First-principles data

| crystal | symmetry | case | observed | method | remark | result |
|---|---|---|---|---|---|---|
| CuInSSe | Cc | - | - | PET-OMat-S (machine-learned potential) | - | V/N 23.5 Å3/atom |
| ordered W0.5Mo0.5Se2 | P-6m2 | antimony substitutional on tungsten, 1/4 substitution | - | r²SCAN | doubtful: it includes the strain energy of another functional's geometry | substitutional energy 4.52 eV |
| CdZn3SeSTe2 | Cm | neutral Se-on-Cd antisite, 32-atom cell, from the pure elements | - | GGA-PBE | - | defect formation energy 2.13 eV |
| TiGeO4 | Pmn21 | (100) face, 7.3-Å-thick slab | - | GGA-PBEsol | - | surface energy γ 1.90 J/m^2 |
| AgP2VSe6 | C2 | nanosheet, layer count 1 | - | PBE+D3(BJ) | - | mean nearest-neighbour distance 2.312 Å; thickness excluding van der Waals radii 3.487 Å; a-axis length 6.283 Å; lattice constant b 11.01 Å |
| SnGe2SeTe2 | P3m1 | (010) face, 8.5-Å-thick slab | - | GGA-PBE | - | electron affinity (EA) 4.03 eV |
| ordered Hf0.5Zr0.25Ti0.25O2 | Pm | neutral hafnium vacancy (site 1 of 2), 24-atom simulation cell, with respect to the elemental phases | - | MACE-MPA-0 (machine-learned potential) | - | defect formation energy 14.42 eV |
| CdNiSe2 | R3m | (11-20) surface, 8.2 Å film | - | GGA-PBE | - | density of states within about 0.2 eV of the Fermi energy 0.767 states/eV per atom; spin polarization near the Fermi level 11.56 %; maximum atom-resolved spin moment 0.331 Bohr magnetons |
| AuAlC2N4 | C2/m | neutral nitrogen vacancy (site 1 of 2), supercell of 24 atoms | - | revPBE | doubtful | net μ_spin per cell 0.118 Bohr magnetons; maximum atom-resolved spin moment 0.007 Bohr magnetons |
| hcp indium | P63/mmc | (0001) face, 13.2-Å-thick slab | In (phase not stated): mean surface energy 0.674 J/m² (high temperature, printed temperature unit doubtful) | PET-OMat-S (machine-learned potential) | - | surface energy γ 0.26 J/m^2 |
| sodium zinc antimonide | P4/nmm | - | - | r2SCAN+D3(BJ) | - | density of states within about 0.2 eV of the Fermi energy 0.084 states/eV per atom |
| WVS4 | P-6m2 | arsenic substitutional on sulfur (next to 3 W), 1/16 substitution | - | PBE+D3(BJ) | - | density of states within about 0.4 eV of the Fermi energy 0.438 states/eV per atom; spin polarization near the Fermi level -18.47 %; net μ_spin per cell 2.851 Bohr magnetons; maximum atom-resolved spin moment 0.706 Bohr magnetons |
| quartz (silica) | P3121 | neutral copper in an interstitial position, supercell of 27 atoms | - | PBE+D3(BJ) | - | net μ_spin per cell 1 Bohr magnetons; maximum atom-resolved spin moment 0.769 Bohr magnetons |
| ordered Hf0.5Zr0.5Se2 | P-3m1 | - | - | rev-vdW-DF2 | - | a-axis length 3.749 Å; unit-cell parameter c 24.63 Å |
| SnGeO4 | Cmmm | (100) surface, 6.5 Å film | - | RPBE | - | E_vac − E_VBM 7.89 eV |
| W2Ag | P-3m1 | (11-20) face, 4.6-Å-thick slab | - | GGA-PBE | - | mean nearest-neighbour distance 2.596 Å; separation of the film's two opposite outermost atomic planes 3.031 Å; minimum distance between any two atoms 2.560 Å |